Relaxed structures from a DFT study of the gas-phase oxidative addition IrCp(CO) + HBr → IrHCpBr(CO)

They can include metastable forms and fragments. Learned potentials proposed many of the starting structures.

A free molecule (1 Br, 6 C, 6 H, 1 Ir and 1 O atoms, singlet), relaxed in ωB97X-D3(BJ):
15
pbc="F F F"
Ir -0.695 -0.09 -0.527
Br -1.398 -2.15 -1.693
C 0.762 1.174 0.542
H 0.857 2.248 0.389
C 1.556 0.151 -0.102
H 2.319 0.311 -0.862
C 1.123 -1.094 0.399
H 1.464 -2.071 0.058
C 0.093 -0.875 1.385
H -0.409 -1.646 1.966
C -0.1 0.54 1.494
H -0.792 1.047 2.165
C -1.138 0.905 -2.042
O -1.41 1.523 -2.962
H -2.233 0.028 -0.211

The reactants' complex (1 Br, 6 C, 6 H, 1 Ir and 1 O atoms, triplet), relaxed in ωB97X-D3(BJ):
15
pbc="F F F"
Ir -0.67 -0.19 -0.505
C 0.363 1.172 0.95
H 0.097 2.22 1.078
C -0.183 0.066 1.687
H -0.933 0.128 2.474
C 0.447 -1.126 1.221
H 0.246 -2.136 1.576
C 1.362 -0.767 0.18
H 1.997 -1.45 -0.383
C 1.331 0.661 0.034
H 1.914 1.243 -0.678
C -2.391 0.473 -0.837
O -3.436 0.913 -0.996
Br 0.343 -0.53 -3.629
H -0.489 -0.678 -2.174
